Cs3Cl2Br (P-6m2), +1.6% uniaxial strain along [0001]; HSE06@PBE; computed direct gap Eg,dir: 5.629 eV